DFT-PBEsol predicts that the point defect Sn$_{\mathrm{Ga}}$ in Fe$_{3}$Ga$_{2}$ intermetallic (space group R$\bar{3}$m) (1 of 14 replaced) has an a of 4.057 Å, a c-axis length of 12.88 Å, an average distance from the dopant site to its 14 nearest neighbors of 2.735 Å and a per-atom volume change ΔV/V$_{0}$ of 1.699 %.